Computed values

crystal	space group	method	result
tetragonal Hf-Nb-Mn compound HfNbMn2	P4/mmm	r2SCAN	distance between the nearest hafnium and manganese atoms 2.86 Å; distance between the nearest niobium and manganese atoms 2.86 Å
Hg3PI3	Pm	r2SCAN+rVV10	formation energy from the elements -0.22 eV per atom
triclinic C10H9BrN4OS	P-1	r2SCAN+rVV10 shifted to the HSE06 gap	direct absorption edge (α = 1 μm⁻¹) 3.27 eV; calculated absorption threshold measured from the band-gap energy 0.07 eV; direct absorption edge (α = 10 μm⁻¹) 3.29 eV; direct optical absorption coefficient α at λ = 589 nm 0.00 per μm; ideal PCE at 0.5 μm absorber thickness (direct transitions only) 2.4 %
triclinic nickel chromium oxide (NiCr2O6)	P-1	HSE06	calculated min. direct gap 2.61 eV
orthorhombic lithium strontium tantalum oxide (Li6Sr3Ta2O11)	Pmma	r2SCAN	distance between the nearest lithium and oxygen atoms 1.80 Å; distance between the nearest tantalum and oxygen atoms 1.86 Å; distance between the nearest strontium and oxygen atoms 2.47 Å
hexagonal Ba5Re3O15Cl	P6_3cm	r2SCAN	mean Bader charge on barium atoms 1.67 e; mean Bader charge on rhenium atoms 2.97 e; mean Bader charge on oxygen atoms -1.10 e; mean Bader charge on chlorine atoms -0.83 e
monoclinic potassium mercury titanium oxide (K2HgTiO4)	C2	r2SCAN + SOC	Eg (r2SCAN+SOC) 2.84 eV
trigonal nickel gallium telluride (Ni2GaTe3)	P-3m1	r2SCAN+rVV10	calculated band gap with SOC 0.00 eV
tetragonal Li-Ru-Sn compound LiRuSn4	I4/mcm	r2SCAN	K0 78 GPa
orthorhombic europium yttrium nickel germanide (EuYNi2Ge4)	Amm2	r2SCAN	3d orbital population per Ni atom (occupied states) 8.9; normalized first moment of the occupied Ni 3d projected density of states about EF -2.34 eV; 4s orbital population per Ge atom (occupied states) 1.3; normalized first moment of the occupied Ge 4s projected density of states about EF -9.08 eV; 4p orbital population per Ge atom (occupied states) 2.9; normalized first moment of the occupied Ge 4p projected density of states about EF -3.40 eV
orthorhombic ordered Hf0.5Zr0.5Ge	Pmc2_1	r2SCAN	nearest-neighbour spacing d(Ge–Ge) 2.65 Å; distance between the nearest zirconium and germanium atoms 2.72 Å; distance between the nearest hafnium and germanium atoms 2.73 Å
rhombohedral NiSb3(PO4)6	R3	r2SCAN+U shifted to the HSE06 gap	refractive index at 589 nm (E ⊥ c) 1.78; refractive index nc at 589 nm 1.74
CsPdI2Br6	C2	r2SCAN+rVV10	distance between the nearest palladium and bromine atoms 2.45 Å; distance between the nearest iodine and bromine atoms 2.64 Å; distance between the nearest cesium and bromine atoms 3.59 Å
monoclinic platinum gold antimonide (PtAuSb4)	P2_1/c	r2SCAN	absorption cross section per unit volume of a small sphere in water from 400 to 700 nm 9.3 μm²/μm³; absorption cross section per unit volume of a small sphere in water from 700 to 1350 nm 3.1 μm²/μm³
CeVO3	P21/c	r2SCAN+U shifted to the HSE06 gap	refractive index n for 589 nm light polarised at 4° to the c axis 2.22; refractive index n at 3° from [010] (λ = 589 nm) 2.24; real part of the refractive index for E ∥ a at 589 nm 2.50
MgZr5Zn4	P4/mmm	r2SCAN	average Bader volume of Mg 7.0 Å3; average Bader volume of Zr 19.8 Å3; average Bader volume of Zn 20.4 Å3